DFT results

1. monoclinic P21/c Hf0.5Zr0.5O2 with 6.25% cation-site K doping and 4.69% of O sites vacant for charge compensation, fully relaxed, single Hf15Zr15K2O61 SQS: r2SCAN+rVV10 mean Born effective charge on K atoms 1.26 e, mean Born effective charge on Hf atoms 5.09 e, mean Born effective charge on Zr atoms 5.16 e, mean Born effective charge on O atoms -2.56 e